Relaxed structures from a DFT study of the aqueous cleavage of the Ti-O bond of Ti(OH)3-OTi(OH)3 (a cluster model of TiO2) by H3PO4; no further explicit waters

They can include metastable forms and fragments. Learned potentials proposed many of the starting structures.

The reactants' complex (9 H, 11 O, 1 P and 2 Ti atoms, singlet), relaxed in B3LYP-D4 in a continuum of water:
23
pbc="F F F"
O 0.004 2.528 0.083
Ti 0.201 1.7 -1.502
O 0.588 2.929 -2.779
O -1.423 0.826 -1.77
O 1.477 0.421 -1.387
Ti 2.006 -0.878 -0.229
O 1.93 -0.265 1.452
O 3.652 -1.477 -0.71
O 0.705 -2.21 -0.251
O -2.628 0.138 0.4
P -1.731 -0.331 1.587
O -1.276 -1.811 1.358
O -0.596 0.588 1.905
O -2.824 -0.428 2.723
H -0.214 1.933 0.848
H 1.008 2.746 -3.636
H -1.62 0.301 -2.562
H 1.047 0.089 1.749
H 4.331 -1.791 -0.09
H 0.516 -2.757 -1.031
H -2.16 0.383 -0.475
H -0.504 -1.971 0.71
H -2.488 -0.665 3.605

The products' complex (9 H, 11 O, 1 P and 2 Ti atoms, singlet), relaxed in B3LYP-D4 in a continuum of water:
23
pbc="F F F"
O 0.891 0.85 -2.188
Ti -0.903 0.881 -1.761
O -1.823 1.964 -2.857
O -0.999 1.415 -0.027
O -1.515 -0.841 -1.879
Ti -0.095 -1.613 1.581
O -0.274 -2.349 -0.029
O 0.014 -2.857 2.881
O -1.507 -0.481 1.829
O 1.459 -0.574 1.617
P 2.313 0.631 1.121
O 2.71 0.332 -0.376
O 3.517 0.875 1.944
O 1.365 1.897 1.117
H 1.256 1.186 -3.023
H -2.33 2.763 -2.635
H 0.476 1.769 0.672
H -0.766 -1.893 -0.767
H -0.052 -3.818 2.756
H -2 -0.349 2.656
H -1.359 0.816 0.679
H 2.003 0.501 -1.076
H -2.382 -1.102 -2.232

An intermediate (9 H, 11 O, 1 P and 2 Ti atoms, singlet), relaxed in B3LYP-D4 in a continuum of water:
23
pbc="F F F"
O -1.649 1.2 -1.699
Ti 0.138 1.617 -1.425
O 0.54 3.242 -2.105
O 1.129 0.323 -2.148
O 0.416 1.601 0.393
Ti 0.46 0.488 1.778
O 2.026 -0.457 1.679
O 0.283 1.32 3.365
O 1.562 -1.852 -0.629
O -2.753 -2.5 1.426
P -1.9 -1.559 0.665
O -1.016 -2.287 -0.416
O -0.93 -0.735 1.567
O -2.81 -0.533 -0.111
H -2.293 1.877 -1.966
H 1.132 3.413 -2.856
H 1.364 -0.521 -1.672
H 2.491 -0.808 2.457
H 0.151 2.269 3.522
H 1.918 -1.493 0.219
H -2.344 0.122 -0.721
H -0.024 -2.11 -0.452
H 2.11 -2.615 -0.87

An intermediate (9 H, 11 O, 1 P and 2 Ti atoms, singlet), relaxed in B3LYP-D4 in a continuum of water:
23
pbc="F F F"
O -0.269 -3.142 1.556
Ti 1.038 -1.873 1.513
O 2.596 -2.717 1.912
O 0.677 -0.533 2.771
O 1.074 -1.052 -0.057
Ti 0.155 -0.069 -1.331
O 1.467 0.019 -2.592
O -0.998 -1.343 -1.965
O -0.919 1.35 -2.703
O -0.378 1.68 2.078
P -0.66 1.728 0.551
O -1.448 3.093 0.46
O -1.435 0.526 0.023
O 0.601 1.717 -0.32
H -1.131 -3.04 1.119
H 3.471 -2.471 1.567
H 0.736 -0.689 3.728
H 0.05 0.798 2.401
H -1.869 -1.492 -1.564
H -1.876 1.416 -2.551
H 1.408 0.472 -3.448
H -0.592 2.265 -2.705
H -1.697 3.358 -0.444

An intermediate (9 H, 11 O, 1 P and 2 Ti atoms, singlet), relaxed in B3LYP-D4 in a continuum of water:
23
pbc="F F F"
O 1.254 -3.163 2.077
Ti 0.964 -1.477 1.536
O 2.506 -0.666 0.923
O 0.19 -0.451 2.865
O -0.109 -1.355 0.103
Ti -0.556 -0.055 -1.1
O 1.515 0.044 -1.514
O -1.229 -1.069 -2.438
O -0.509 1.51 -2.63
O -1.683 1.289 2.114
P -1.641 1.711 0.586
O -2.353 3.002 0.425
O -2.225 0.522 -0.284
O -0.175 1.6 0.078
H 2.079 -0.146 -0.717
H 3.389 -1.062 1.011
H 0.078 -0.765 3.777
H -1.004 0.606 2.39
H -1.686 -0.843 -3.264
H -1.127 1.473 -3.377
H 1.852 0.86 -1.919
H -0.474 2.435 -2.337
H 0.943 -4.001 1.696
